Simulation summary

crystal & system & method & remark & log10 kf(200 °C) in s⁻¹ & log10 kf(300 °C) in s⁻¹ & log10 kf(400 °C) in s⁻¹ & log10 of the reactive uptake coefficient at 300 °C, excluding site blocking by the layer \\
\hline
the reaction Mo((CH3)3CN)2(N(CH3)2)2* → Mo((CH3)3CN)(N(CH3)2)2* + (CH3)3CN* on Mo(110) precovered with 2.3 (CH3)3CN per nm² & 1.75 nm² cell & harmonic transition-state theory on rev-vdW-DF2 & this method missed its lab check on clean surfaces' barriers; may be too fast, as any rise to the separated fragments isn't counted & 3.3 & 4.9 & 6.0 & -5.2 \\